Calculated properties

At the r²SCAN level, the (0001) surface plane of Y10IrAl3 intermetallic [P63/mmc] (a half-occupied layer of Y termination above 3 Y) shows a surface relaxation Δz of the outer Y atoms (relative to the slab center, outward positive) of -0.21 Å.

According to r²SCAN, the (10-10) surface plane of Sc2InSe (scandium indium selenide) [P63/mmc] (In (out of Sc2In) termination above 2 Sc (out of Sc2In) and 2 Se) has an E_surf of 0.7 J m-2.